Calculated properties

We ran r2SCAN+rVV10 on PtSSe over ZrS₂ (S, Pt and Se planes from the bottom up) at the AbC AcB/AbC BaC midpoint stacking (stacking order: bottom → top, anions: uppercase, in-plane lattices: strained to match) (remark: not checked against measurements) and found that its energy relative to AbC AcB stacking is 20.36 meV per unit cell, its interlayer spacing between the facing atomic planes is 3.097 Å and its electrostatic potential step (vacuum above minus below) is 675.8 mV.
When a HfSSe (Se-Hf-S from the bottom) on HfSe₂ bilayer in AbC CbA stacking (stacking order: bottom → top, anions: uppercase, in-plane lattices: strained to match) is calculated with r2SCAN+rVV10 (remark: not checked against measurements), the energy relative to AbC AcB stacking is 68.49 meV per unit cell, the interlayer spacing between the facing atomic planes is 3.741 Å and the electrostatic potential step (vacuum above minus below) is 75.0 mV.